When Ba₃HfTi₂O₉ in P3̄m1 is calculated with MACE-MPA-0 (machine-learned potential), the elastic stiffness coefficient c44 is 94.66 GPa, the maximum zone-centre phonon frequency ω_max of the modelled cell is 744.6 cm^-1, the Voigt-Reuss-Hill Poisson ratio ν_VRH is 0.248, the aggregate compressional wave velocity V_P is 6.629 km s⁻¹, the S-wave velocity of the polycrystalline material is 3.836 km s⁻¹ and the θ_D from elastic constants is 530.1 K. We ran SevenNet-0 (machine-learned potential) on La₂IrCuC in P4/mmm and found that its elastic stiffness coefficient c44 is 0.51 GPa, its Voigt-Reuss-Hill Poisson ratio ν_VRH is 0.427, its aggregate compressional wave velocity V_P is 3.593 km s⁻¹, its S-wave velocity of the polycrystalline material is 1.279 km s⁻¹ and its θ_D from elastic constants is 153.7 K. When Li4SrSb2 in R-3m is calculated with PET-OMat-S (machine-learned potential), the elastic stiffness coefficient c44 is 17.39 GPa, the Voigt-Reuss-Hill Poisson ratio ν_VRH is 0.182, the aggregate compressional wave velocity V_P is 4.114 km s⁻¹, the S-wave velocity of the polycrystalline material is 2.564 km s⁻¹ and the θ_D from elastic constants is 294.3 K. When Ti₂IrN in R3̄m is calculated with PET-OMat-S (machine-learned potential), the elastic stiffness coefficient c44 is 92.07 GPa, the Voigt-Reuss-Hill Poisson ratio ν_VRH is 0.278, the aggregate compressional wave velocity V_P is 6.245 km s⁻¹, the S-wave velocity of the polycrystalline material is 3.462 km s⁻¹ and the θ_D from elastic constants is 494.9 K. When Na2Zn2GeSn in P-6m2 is calculated with PET-OMat-S (machine-learned potential), the elastic stiffness coefficient c44 is 16.23 GPa, the Voigt-Reuss-Hill Poisson ratio ν_VRH is 0.264, the aggregate compressional wave velocity V_P is 3.610 km s⁻¹, the S-wave velocity of the polycrystalline material is 2.044 km s⁻¹ and the θ_D from elastic constants is 244.7 K. We ran SevenNet-0 (machine-learned potential) on RbHI₂ in I4/mcm and found that its elastic stiffness coefficient c44 is 2.48 GPa, its Voigt-Reuss-Hill Poisson ratio ν_VRH is 0.244, its aggregate compressional wave velocity V_P is 1.892 km s⁻¹, its S-wave velocity of the polycrystalline material is 1.101 km s⁻¹ and its θ_D from elastic constants is 103.5 K. We ran MACE-MPA-0 (machine-learned potential) on Cs₂AgBr in R3m and found that its elastic stiffness coefficient c44 is 4.47 GPa, its Voigt-Reuss-Hill Poisson ratio ν_VRH is 0.323, its aggregate compressional wave velocity V_P is 1.731 km s⁻¹, its S-wave velocity of the polycrystalline material is 0.885 km s⁻¹ and its θ_D from elastic constants is 78.20 K. We ran MACE-MPA-0 (machine-learned potential) on YSc₂N in R3̄m and found that its elastic stiffness coefficient c44 is 23.76 GPa, its Voigt-Reuss-Hill Poisson ratio ν_VRH is 0.280, its aggregate compressional wave velocity V_P is 5.753 km s⁻¹, its S-wave velocity of the polycrystalline material is 3.180 km s⁻¹ and its θ_D from elastic constants is 389.7 K. When TlMgYCl₆ in P312 is calculated with PET-OMat-S (machine-learned potential), the elastic stiffness coefficient c44 is 6.49 GPa, the Voigt-Reuss-Hill Poisson ratio ν_VRH is 0.313, the aggregate compressional wave velocity V_P is 2.916 km s⁻¹, the S-wave velocity of the polycrystalline material is 1.520 km s⁻¹ and the θ_D from elastic constants is 160.4 K. We ran GGA-PBEsol on NaBeSb in P6̄m2 and found that its elastic stiffness coefficient c44 is 5.65 GPa and its Voigt-Reuss-Hill Poisson ratio ν_VRH is 0.270. When TiCu₂Si in F4̄3m is calculated with GGA-PBEsol, the elastic stiffness coefficient c44 is 37.71 GPa, the Drude ħω_p (rms average over x, y and z) is 3.814 eV, the orientation-averaged ρλ product is 13.72 10⁻¹⁶ Ω m², the Voigt-Reuss-Hill Poisson ratio ν_VRH is 0.405, the aggregate compressional wave velocity V_P is 5.443 km s⁻¹ and the S-wave velocity of the polycrystalline material is 2.171 km s⁻¹. We ran PET-OMAD-S (machine-learned potential) on LaTaSi3 in P63/mmc and found that its elastic stiffness coefficient c44 is 59.11 GPa, its Voigt-Reuss-Hill Poisson ratio ν_VRH is 0.264, its aggregate compressional wave velocity V_P is 5.503 km s⁻¹, its S-wave velocity of the polycrystalline material is 3.117 km s⁻¹ and its θ_D from elastic constants is 388.3 K. We ran MACE-MPA-0 (machine-learned potential) on SrHfPd₂Al in I4̄m2 and found that its elastic stiffness coefficient c44 is 26.96 GPa, its Voigt-Reuss-Hill Poisson ratio ν_VRH is 0.333, its aggregate compressional wave velocity V_P is 3.651 km s⁻¹, its S-wave velocity of the polycrystalline material is 1.828 km s⁻¹ and its θ_D from elastic constants is 218.1 K. When BaPtSnGe₂ in I4mm is calculated with MACE-MPA-0 (machine-learned potential), the elastic stiffness coefficient c44 is 28.49 GPa, the Voigt-Reuss-Hill Poisson ratio ν_VRH is 0.314, the aggregate compressional wave velocity V_P is 3.599 km s⁻¹, the S-wave velocity of the polycrystalline material is 1.873 km s⁻¹ and the θ_D from elastic constants is 216.0 K. When K4AuCl3 in Pm-3m is calculated with GGA-PBEsol, the elastic stiffness coefficient c44 is 5.31 GPa, the Voigt-Reuss-Hill Poisson ratio ν_VRH is 0.278, the aggregate compressional wave velocity V_P is 3.063 km s⁻¹, the S-wave velocity of the polycrystalline material is 1.698 km s⁻¹ and the θ_D from elastic constants is 177.4 K. We ran GGA-PBEsol on YScZnNi in F4̄3m and found that its elastic stiffness coefficient c44 is 16.84 GPa, its Drude ħω_p (rms average over x, y and z) is 4.032 eV, its orientation-averaged ρλ product is 13.76 10⁻¹⁶ Ω m², its Voigt-Reuss-Hill Poisson ratio ν_VRH is 0.382, its aggregate compressional wave velocity V_P is 4.512 km s⁻¹ and its S-wave velocity of the polycrystalline material is 1.973 km s⁻¹. We ran DFT-LDA on half-Heusler HfCoBi in F-43m and found that its elastic stiffness coefficient c44 is 61.15 GPa, its Voigt-Reuss-Hill Poisson ratio ν_VRH is 0.285, its aggregate compressional wave velocity V_P is 4.310 km s⁻¹, its S-wave velocity of the polycrystalline material is 2.363 km s⁻¹ and its θ_D from elastic constants is 297.1 K. We ran SevenNet-l3i5 (machine-learned potential) on NbVN in P4/nmm and found that its elastic stiffness coefficient c44 is 99.86 GPa, its Voigt-Reuss-Hill Poisson ratio ν_VRH is 0.267, its aggregate compressional wave velocity V_P is 7.240 km s⁻¹, its S-wave velocity of the polycrystalline material is 4.085 km s⁻¹ and its θ_D from elastic constants is 589.6 K. When MgHgSn2P4 in I-4 is calculated with MACE-MPA-0 (machine-learned potential), the elastic stiffness coefficient c44 is 25.04 GPa, the maximum zone-centre phonon frequency ω_max of the modelled cell is 346.2 cm^-1, the Voigt-Reuss-Hill Poisson ratio ν_VRH is 0.364, the aggregate compressional wave velocity V_P is 4.413 km s⁻¹, the S-wave velocity of the polycrystalline material is 2.041 km s⁻¹ and the θ_D from elastic constants is 232.3 K. When NaFe2IO6 in R3 is calculated with SevenNet-0 (machine-learned potential), the elastic stiffness coefficient c44 is 26.49 GPa, the Voigt-Reuss-Hill Poisson ratio ν_VRH is 0.303, the aggregate compressional wave velocity V_P is 4.924 km s⁻¹, the S-wave velocity of the polycrystalline material is 2.617 km s⁻¹ and the θ_D from elastic constants is 376.5 K. We ran GGA-PBEsol on BaMoAsO₆ in P312 (remark: doubtful) and found that its elastic stiffness coefficient c44 is 30.14 GPa, its Voigt-Reuss-Hill Poisson ratio ν_VRH is 0.322, its aggregate compressional wave velocity V_P is 5.333 km s⁻¹, its S-wave velocity of the polycrystalline material is 2.734 km s⁻¹ and its θ_D from elastic constants is 374.8 K. When Ca2HgO3 in R-3m is calculated with PET-OMat-S+D3(BJ) (machine-learned potential), the elastic stiffness coefficient c44 is 27.25 GPa and the Voigt-Reuss-Hill Poisson ratio ν_VRH is 0.292. We ran GFN1-xTB (tight binding) on Ti₄TaC₄ in I4/m and found that its elastic stiffness coefficient c44 is 109.3 GPa, its Voigt-Reuss-Hill Poisson ratio ν_VRH is 0.273, its aggregate compressional wave velocity V_P is 7.471 km s⁻¹, its S-wave velocity of the polycrystalline material is 4.178 km s⁻¹ and its θ_D from elastic constants is 638.7 K. When Ga₅Al₃P₈ in P3m1 is calculated with GFN1-xTB (tight binding), the elastic stiffness coefficient c44 is 30.07 GPa, the Voigt-Reuss-Hill Poisson ratio ν_VRH is 0.270, the empirically estimated Vickers hardness is 5.642 GPa, the aggregate compressional wave velocity V_P is 6.107 km s⁻¹, the S-wave velocity of the polycrystalline material is 3.426 km s⁻¹ and the θ_D from elastic constants is 404.6 K. We ran Stillinger-Weber (force field) on HgZn3STe3 in P3m1 and found that its elastic stiffness coefficient c44 is 20.36 GPa, its Voigt-Reuss-Hill Poisson ratio ν_VRH is 0.345, its aggregate compressional wave velocity V_P is 3.865 km s⁻¹, its S-wave velocity of the polycrystalline material is 1.881 km s⁻¹ and its θ_D from elastic constants is 209.5 K. We ran PET-OMat-S (machine-learned potential) on Mn₃Ni₂ in P4/mmm (remark: doubtful: it relaxed to a cell whose proportions differ from the given one's by over 8%) and found that its elastic stiffness coefficient c44 is 92.79 GPa, its Voigt-Reuss-Hill Poisson ratio ν_VRH is 0.304, its aggregate compressional wave velocity V_P is 5.097 km s⁻¹, its S-wave velocity of the polycrystalline material is 2.707 km s⁻¹ and its θ_D from elastic constants is 390.9 K. We ran PET-OMat-S (machine-learned potential) on BeCd₂Zn₂Te₅ in R3m and found that its elastic stiffness coefficient c44 is 15.93 GPa, its Voigt-Reuss-Hill Poisson ratio ν_VRH is 0.306, its aggregate compressional wave velocity V_P is 3.437 km s⁻¹, its S-wave velocity of the polycrystalline material is 1.818 km s⁻¹ and its θ_D from elastic constants is 193.1 K. When BaAl4 in I4/mmm is calculated with PET-OMAD-S (machine-learned potential), the elastic stiffness coefficient c44 is 23.22 GPa, the Voigt-Reuss-Hill Poisson ratio ν_VRH is 0.280, the aggregate compressional wave velocity V_P is 4.873 km s⁻¹, the S-wave velocity of the polycrystalline material is 2.693 km s⁻¹ and the θ_D from elastic constants is 314.4 K. We ran EAM (force field) on Ta₂Cu in I4/mcm and found that its elastic stiffness coefficient c44 is 51.61 GPa, its Voigt-Reuss-Hill Poisson ratio ν_VRH is 0.358, its aggregate compressional wave velocity V_P is 3.840 km s⁻¹, its S-wave velocity of the polycrystalline material is 1.806 km s⁻¹ and its θ_D from elastic constants is 241.0 K. When LiIBr2 in P63/mmc is calculated with SevenNet-l3i5 (machine-learned potential), the elastic stiffness coefficient c44 is 1.07 GPa and the Voigt-Reuss-Hill Poisson ratio ν_VRH is 0.360. We ran MACE-MPA-0 (machine-learned potential) on Nb2Ni3Co in R-3m and found that its elastic stiffness coefficient c44 is 85.24 GPa, its Voigt-Reuss-Hill Poisson ratio ν_VRH is 0.325, its aggregate compressional wave velocity V_P is 6.114 km s⁻¹, its S-wave velocity of the polycrystalline material is 3.111 km s⁻¹ and its θ_D from elastic constants is 441.8 K. When MnRhTe in F4̄3m is calculated with HSE, the elastic stiffness coefficient c44 is 34.91 GPa, the maximum site-projected spin moment is 4.375 Bohr magnetons, the Voigt-Reuss-Hill Poisson ratio ν_VRH is 0.376, the aggregate compressional wave velocity V_P is 4.366 km s⁻¹, the S-wave velocity of the polycrystalline material is 1.945 km s⁻¹ and the θ_D from elastic constants is 243.3 K.